ordered ScP0.25As0.25Sb0.5 (space group P2/m, monoclinic), selenium-on-arsenic substitution, 1 in every 4 substituted
functional: r²SCAN
N(E) within ~0.4 eV of EF: 0.210 states/eV per atom

(11-20) ordered K0.8Na0.2At surface (space group R-3m, rhombohedral), 7.5 Å thick film
functional: HSE
avg. NN distance rNN: 3.496 Å
extent of the slab's atomic coordinates along the surface normal: 5.233 Å
minimum atomic pair distance r_min: 3.219 Å

Pd9Ti2Mg (space group P4/mmm, tetragonal), neutral magnesium on the palladium site (site 4 of 4), supercell size: 48 atoms
functional: TASK
N(E) within ~0.4 eV of EF: 0.399 states/eV per atom

tetragonal PbTiO3 (space group P4mm), Ga substituting for Pb, 25% Ga
functional: LDA+U
total magnetic moment per cell: 0.985 μ_B
maximum site-projected spin moment: 0.495 μ_B

lead diselenide (PbSe2) (space group Pa-3, cubic), bismuth-on-selenium substitution, 1 in every 16 substituted
functional: r²SCAN
unit-cell edge length a: 7.246 Å
mean nearest-neighbor distance dNN of the dopant site: 2.666 Å
volume change per atom: 0.780 %

(11-20) ordered Cs0.5K0.5CdP surface (space group P-3m1, trigonal), 6.6 Å thick film
functional: DFT-LDA
remark: doubtful: it includes the strain energy of another functional's geometry
surface energy γ: 0.56 J m⁻²

(010) CuBSe2 surface (space group Pna21, orthorhombic), 3.7 Å thick film
functional: HSE
electron affinity χ: 3.61 eV

Mn3B2O6 (space group Pnnm), Se substituting for O (site 1 of 2), 1 in 24
functional: PBEsol+DMFT
remark: not the ground state
largest paramagnetic-state d-shell local moment at long times: 4.887 μ_B
maximum instantaneous local moment of a d shell: 4.898 μ_B

ordered CaLaAg4Si3.5Ge0.5 (space group I4/mmm, tetragonal), dopants close together
functional: PET-OMAD-S (machine-learned potential)
binding energy Eb of the defect pair (negative for attraction): -0.002 eV

CaRh3O4 (space group Pm-3n)
functional: r²SCAN
N(E) within ~0.4 eV of EF: 0.818 states/eV per atom

MgY2O4 (space group Imma), neutral Mg vacancy, 28-atom cell
functional: GGA-PBEsol
total magnetic moment per cell: 2 μ_B
maximum site-projected spin moment: 0.423 μ_B

Zr3N (space group R-3c), (11-20) surface, 14.0 Å film
functional: HSEsol
N(E) within ~0.2 eV of EF: 0.575 states/eV per atom